According to HSE06, Ag<sub>3</sub>SbS<sub>4</sub> (#121) has an elastic modulus (E) of 37.2 GPa, a modulus of elasticity in shear of 14 GPa and a bulk modulus (K) of 48 GPa.
At the HSE06 level, Cu<sub>2</sub>CdSiS<sub>4</sub> (#31) shows an elastic modulus (E) of 78.7 GPa, a modulus of elasticity in shear of 30 GPa, a bulk modulus (K) of 72 GPa and a universal anisotropy index of 0.22.
At the HSE06 level, Cu2ZnSiSe4 (Pmn21) shows an elastic modulus (E) of 76.7 GPa, a modulus of elasticity in shear of 29 GPa, a bulk modulus (K) of 65 GPa and a universal anisotropy index of 0.23.
At the HSE06 level, KCu<sub>2</sub>AsS<sub>3</sub> (#2) shows an elastic modulus (E) of 46.6 GPa, a modulus of elasticity in shear of 18 GPa, a bulk modulus (K) of 34 GPa and a universal anisotropy index of 1.07.
According to HSE06, ordered Mg<sub>0.125</sub>Zn<sub>0.875</sub>Se (#216) has an elastic modulus (E) of 70.3 GPa, a modulus of elasticity in shear of 27 GPa and a bulk modulus (K) of 60 GPa.
According to HSE06, Ag<sub>3</sub>AsS<sub>4</sub> (#121) has an elastic modulus (E) of 38.6 GPa, a modulus of elasticity in shear of 14 GPa and a bulk modulus (K) of 51 GPa.
According to HSE06, Na<sub>2</sub>LiGaAs<sub>2</sub> (#64) has an elastic modulus (E) of 59.5 GPa, a modulus of elasticity in shear of 24 GPa, a bulk modulus (K) of 36 GPa and a universal anisotropy index of 0.38.
At the HSE06 level, ordered Cd<sub>0.25</sub>Zn<sub>0.75</sub>Se (#215) shows an elastic modulus (E) of 65.3 GPa, a modulus of elasticity in shear of 25 GPa and a bulk modulus (K) of 59 GPa.